DFT results

1. orthorhombic PrPd2Si in #62, (211)-oriented surface: r2SCAN vacuum work function 3.66 eV
2. tetragonal HfCuSiAs in #129, (112)-oriented surface: r2SCAN vacuum work function 4.45 eV
3. orthorhombic Eu3Pd3ZnAs4 in #47, (112)-oriented surface: r2SCAN vacuum work function 3.79 eV
4. tetragonal SrPd2Ge2 in #139, (103)-oriented surface: r2SCAN vacuum work function 3.63 eV